rhombohedral BaTeF₆ in R-3m / DFT-HSE06 / calculated min. direct gap: 5.22 eV
rhombohedral CrTiF₆ in R-3 / r²SCAN+rVV10 / ΔHf: -3.4 eV atom⁻¹
Ca5Fe3O8 in F222 / r²SCAN+U / theoretical density: 4.15 g/cm^3
hexagonal Na₃SeS₂ in P-62m / DFT-HSE06 / ΔHf: -0.9 eV atom⁻¹
trigonal Mn₂FeO₆ in P3 / r²SCAN+U / net magnetization: 0.0 μB per atom
pyrochlore Cd₂Ta₂O₇ / DFT-HSE06 / calculated min. direct gap: 4.11 eV / bandgap calculated with spin–orbit coupling (SOC): 3.64 eV / theoretical density: 8.27 g/cm^3 / energy above the convex hull of competing phases: -24 meV/atom; vs lab value: band gap = 3.35 eV
rhombohedral Pr₂MgMnO₆ in R-3 / r²SCAN+U (remark: 4f moments left out) / net magnetization: 0.0 μB per atom
cubic RbAgCrF₆ in F-43m / r²SCAN+U / theoretical density: 3.94 g/cm^3
monoclinic Sc₅SbS₅Cl₈ in Pm / DFT-HSE06 / calculated energy band gap: 2.5 eV
rhombohedral LuY₃AgAu₃ in R-3m, without spin polarization / DFT-r2SCAN / compression modulus: 92 GPa
Rb2FeAuF6 in Fm-3m / r²SCAN+U / maximum local magnetic moment: 4.03 Bohr magnetons / μ0M: 0.00 T / FM stabilisation energy against the most favourable competing order: -20 meV per magnetic atom
CuAlO(PO4) in C2/m / DFT-r2SCAN / maximum local magnetic moment: 0.70 Bohr magnetons / μ0M: 0.00 T / FM stabilisation energy against the most favourable competing order: -3 meV per magnetic atom
monoclinic K₃Cu₄Fe₂S₆ in C2/m / DFT-r2SCAN / maximum local magnetic moment: 3.34 Bohr magnetons / μ0M: 0.00 T / FM stabilisation energy against the most favourable competing order: -20 meV per magnetic atom
BaI2 in P4/nmm / DFT-HSE06 / calculated energy band gap: 3.5 eV
cubic Fe₃As in Pm-3m / DFT-PBE / atomic volume: 13 Å^3/atom
orthorhombic RaBaI₃ in Cmc2₁ / r²SCAN+rVV10 (remark: the crystal is unstable) / ΔE for I(s) release: 3.01 eV atom⁻¹